With RPA@PBEsol//r2SCAN+rVV10, we obtain for MeOH adsorbed on amorphous SiO2 with 4.1 OH per nm² (molecularly adsorbed at 0.69 per nm²) (remark: the same calculation in CCSD(T)-corrected RPA+rSE missed its lab check; one small patch, and a learned potential made the glass; the surface is metastable, as it has a lower form) an E$_{ads}$ (negative for stable adsorption) of -0.73 eV.
Calculations on HNEt2 adsorbed on Ru(0001), with a quarter layer of O in hcp hollows (2×2) (molecularly adsorbed at 0.99 per nm²) with r2SCAN+rVV10 (remark: not checked against measurements) yield an E$_{ads}$ (negative for stable adsorption) of -1.65 eV.
With vdW-DF2, we obtain for HfCp(NMe2)3 adsorbed on bare RuAl(110) (molecularly adsorbed at 1.00 per nm²) (remark: the same calculation in r2SCAN+rVV10 missed its lab check; partly dissociated, with a bond stretched by over 18%; at best metastable, as a reacted form is lower in r2SCAN+rVV10) an E$_{ads}$ (negative for stable adsorption) of -0.60 eV.
Calculations on NEt3 adsorbed on Si(100)-(2×1), with one Cl on each dimer atom (molecularly adsorbed at 0.85 per nm²) with rev-vdW-DF2//r2SCAN+rVV10 (remark: not checked against measurements) yield an E$_{ads}$ (negative for stable adsorption) of -0.40 eV.
Calculations on SiF3N(CH3)2 adsorbed on Si/Ti-terminated C54-TiSi2(131) (axes a < b < c) with r2SCAN+rVV10//rev-vdW-DF2 (remark: the same calculation in rev-vdW-DF2 missed its lab check) yield an adsorption energy (negative values indicate binding) of -1.22 eV and a formation energy w.r.t. CH$_4$(g), NH$_3$(g), SiH$_4$(g), HF(g) and H$_2$(g) of -3.87 eV.
With ωB97M-V//r2SCAN+rVV10, we obtain for atomic H adsorbed on bare InAs(110) (coverage 0.64 per nm²) (remark: the same calculation in r2SCAN+rVV10 missed its lab check) an E$_{ads}$ (negative for stable adsorption) of -1.73 eV and an adsorption energy E$_{ads}$, with ½ E(H$_2$) as the adsorbate reference of 0.63 eV.
With rev-vdW-DF2//r2SCAN+rVV10, we obtain for Al(NMe2)3 adsorbed on hydroxylated α-Al2O3(0001), with 15.3 bridging OH per nm² (coverage 0.73 per nm², intact) (remark: not checked against measurements; counts from the monomer, though the vapour can be largely dimers) an E$_{ads}$ (negative for stable adsorption) of -1.70 eV.
Calculations on atomic F adsorbed on bare zinc-blende ZnS(110) (coverage 0.82 per nm²) with rev-vdW-DF2//r2SCAN+rVV10 (remark: the same calculation in r2SCAN+rVV10 missed its lab check; a bond of the surface opens) yield an E$_{ads}$ (negative for stable adsorption) of -2.96 eV and an adsorption energy E$_{ads}$, with ½ E(F$_2$) as the adsorbate reference of -1.79 eV.
Calculations on Si$_2$Cl$_6$ precursor or gas species adsorbed on hydroxylated anatase TiO$_2$(001), terminal OH site density 4.7/nm² (molecularly adsorbed at 0.78 per nm²) with HSE06-D3//r2SCAN+rVV10 (remark: not checked against measurements; the real surface's reconstruction is left out) yield an E$_{ads}$ (negative for stable adsorption) of -1.19 eV.
Calculations on N$_2$H$_4$ adsorption complex on hydroxylated rutile SnO$_2$(110) (4.7 terminal OH/nm², 4.7 bridging OH/nm²) (molecularly adsorbed at 0.78 per nm²) with HSE06-D3//r2SCAN+rVV10 (remark: not checked against measurements; depends on the slab's thickness) yield an E$_{ads}$ (negative for stable adsorption) of -0.70 eV.
Calculations on Al(CH3)Cl2 adsorbed on Al/Rh-terminated RhAl(110) with optB88-vdW//rev-vdW-DF2 (remark: the same calculation in rev-vdW-DF2 missed its lab check; some starts fell apart, so it may be short-lived) yield an adsorption energy (negative values indicate binding) of -1.80 eV and a reaction energy to form it from solid aluminum and gaseous CH$_4$, HCl and H$_2$ of -3.58 eV.
With vdW-DF2, we obtain for CHF3 adsorbed on bare Rh(111) (coverage 1.01 per nm², intact) (remark: the same calculation in r2SCAN+rVV10 missed its lab check) an E$_{ads}$ (negative for stable adsorption) of -0.20 eV.
Calculations on Al(EtCp)Cl2 adsorbed on Al/Co-terminated CoAl(110) with rev-vdW-DF2 (remark: this method missed its lab check) yield an adsorption energy (negative values indicate binding) of -3.25 eV and a reaction energy to form it from solid aluminum and gaseous CH$_4$, HCl and H$_2$ of 1.47 eV.
With ωB97M-V//r2SCAN+rVV10, we obtain for dicobalt hexacarbonyl tert-butylacetylene adsorbed on fluorinated β-Ga2O3(010), with 2.9 terminal F and 8.7 bridging F per nm² (molecularly adsorbed at 0.73 per nm²) (remark: not checked against measurements; the surface is metastable, as it has a lower form) an E$_{ads}$ (negative for stable adsorption) of -1.40 eV.
Calculations on MeNH2 adsorbed on bare NiAl(110) (molecularly adsorbed at 1.08 per nm²) with vdW-DF2 (remark: the same calculation in r2SCAN+rVV10 missed its lab check) yield an E$_{ads}$ (negative for stable adsorption) of -0.82 eV.
Calculations on an enolic acetylacetone molecule adsorbed on a clean InP(110) slab (molecularly adsorbed at 0.68 per nm²) with HSE06-D3//r2SCAN+rVV10 (remark: the same calculation in r2SCAN+rVV10 missed its lab check) yield an E$_{ads}$ (negative for stable adsorption) of -1.16 eV.